First-principles data

Within PBE, LiAlS2 in R3m is found to have an a-axis length of 3.796 Å, a lattice parameter c of 19.48 Å, a mass density of 2.008 g/cm³, a mean distance to the closest neighbouring atom of 2.247 Å and a minimum atomic pair distance r_min of 2.139 Å.